We ran PBEsol ΔSCF on r2SCAN geometries on the Al–S complex (Al$_{Hf}$–S$_{O}$) in monoclinic hafnium oxide in P2$_1$/c (charge +3, on the O site with 3 Hf at 2.04 to 2.14 Å, atom: Hf with 6 O at 2.02 to 2.23 Å and 1 S at 2.68 Å, 2.3 Å from the defect) (remark: such values missed their lab check, which had only other elements; the frozen core may make Hf's shifts 10 to 20% too large) and found that its E$_B$(Hf 4f) − E$_B$(Hf 4f, perfect crystal) is 0.63 eV. When the Al–Hf complex (Al$_{Zr}$–Hf$_{Zr}$) in m-zirconia (charge -1, atom: Hf with 7 O at 2.04 to 2.25 Å, part of the defect) is calculated with r2SCAN ΔSCF (remark: such values missed their lab check, which had only other elements; the frozen core may make Hf's shifts 10 to 20% too large), the Hf 4f core-level shift with respect to Hf_Zr in the 0 charge state is -0.25 eV, the Hf 4f BE shift due to initial-state effects, relative to the Hf-on-Zr defect at q = 0 is -0.25 eV and the final-state component of the Hf 4f CLS (vs. Hf_Zr with q = 0) is 0.00 eV. When a Hf atom (bonded to 5 O at 1.92 to 2.18 Å; 2.2 Å from the defect's centre; 1.2 Å into the monoclinic HfO2 from the interface) at an O vacancy (charge +2; 0.7 Å into the monoclinic HfO2 from the interface) in a stack of monoclinic HfO2(001) on amorphous SiO2 is calculated with HSE06 ΔSCF (remark: atoms' shifts narrowly missed their lab check; one small model of the interface; the frozen core made Hf's shifts 21% too large in test molecules), the XPS binding-energy shift of Hf 4f from the same atom's defect-free value is 1.34 eV.